DFT results

With PET-OMat-S (machine-learned potential), we obtain for Co2NiPtSi8 in I4/mmm a bulk modulus B0 of 155 GPa. Calculations on Al2B2SbP3 in Fmm2 with MACE-MPA-0 (machine-learned potential) yield a bulk modulus B0 of 87 GPa. Calculations on Sn2SiGe in Imm2 with GFN1-xTB (tight binding) yield a bulk modulus B0 of 65 GPa. With GGA-PBEsol, we obtain for TiHfC2 in P4/mmm a bulk modulus B0 of 256 GPa. With PET-OMAD-S (machine-learned potential), we obtain for Sc4Al3N7 in C2/m a bulk modulus B0 of 219 GPa. Calculations on CSi5 in C2/m with GFN1-xTB (tight binding) yield a bulk modulus B0 of 113 GPa. With GGA-PBEsol, we obtain for Ga3In2As5 in C2 a bulk modulus B0 of 60 GPa. With PET-OMat-S (machine-learned potential), we obtain for Ni7PdGe4Si4 in Pm a bulk modulus B0 of 144 GPa. With GGA-PBE, we obtain for Li5Na3Se4 in P-43m a bulk modulus B0 of 29 GPa. Calculations on cubic perovskite NbBaO3 in Pm-3m with r²SCAN yield a bulk modulus B0 of 185 GPa. With WC, we obtain for cubic SnBaO3 a bulk modulus B0 of 144 GPa. Experimentally, SnBaO3 (Pm-3m) has a bulk modulus of 146 GPa (cubic, ceramic). Calculations on InAlO3 in R3c with SevenNet-l3i5 (machine-learned potential) yield a bulk modulus B0 of 167 GPa. Calculations on Ta in Im-3m with optB88-vdW yield a bulk modulus B0 of 196 GPa. Experimentally, Ta (Im-3m) has a bulk modulus of 200 GPa (298 K, isothermal). Calculations on Sr4H4BrCl3 in I4mm with GGA-PBE yield a bulk modulus B0 of 36 GPa. Calculations on ZrSiC2 in R3m with PET-OMAD-S (machine-learned potential) (remark: doubtful: the cell is unstable against strain in DFT) yield a bulk modulus B0 of 160 GPa. With GFN1-xTB (tight binding), we obtain for AlGa3In2P6 in Pm a bulk modulus B0 of 72 GPa. Calculations on Co2AsSb in Cm with SevenNet-0 (machine-learned potential) yield a bulk modulus B0 of 135 GPa. Calculations on Mg2CdZn3O6 in R3 with SevenNet-l3i5 (machine-learned potential) yield a bulk modulus B0 of 115 GPa. Calculations on rock-salt TaC in Fm-3m with PET-MAD-S 1.6 (machine-learned potential) yield a bulk modulus B0 of 255 GPa. In experiments on it, the bulk modulus is 283 GPa (rock salt, single crystal, from measured single-crystal elastic constants). With GGA-PBE, we obtain for Cd4TeSSe2 in Cm a bulk modulus B0 of 43 GPa. Calculations on Al2Ga2SiO8 in C2/m with GGA-PBEsol yield a bulk modulus B0 of 182 GPa. With EAM (force field), we obtain for AgCuNi in Cmcm a bulk modulus B0 of 117 GPa. Calculations on Sc2InGaO6 in R3 with SevenNet-l3i5+D3(BJ) (machine-learned potential) yield a bulk modulus B0 of 179 GPa. With MACE-MPA-0 (machine-learned potential), we obtain for ZnMg4CdO6 in P1 a bulk modulus B0 of 107 GPa. With PET-OMat-S (machine-learned potential), we obtain for NiPtRu2 in P3m1 a bulk modulus B0 of 249 GPa. Calculations on GaAlP2 in P-4m2 with DFT-LDA yield a bulk modulus B0 of 89 GPa. With MACE-MPA-0 (machine-learned potential), we obtain for Mo3TaGe4Si4 in I4mm a bulk modulus B0 of 185 GPa. Calculations on NbTaP2 in Pc with MACE-MPA-0 (machine-learned potential) yield a bulk modulus B0 of 214 GPa. With PET-OMAD-S+D3(BJ) (machine-learned potential), we obtain for Zn3CdSe2Te2 in Cmm2 a bulk modulus B0 of 57 GPa. Calculations on W2Nb2S5Se3 in P3m1 with PBE+D3(BJ) yield a bulk modulus B0 of 59 GPa. Calculations on Zr4Co4Bi3Sb in P-43m with GGA-PBE yield a bulk modulus B0 of 124 GPa. With GGA-PBEsol, we obtain for Sn2CuCo in P-3m1 a bulk modulus B0 of 115 GPa.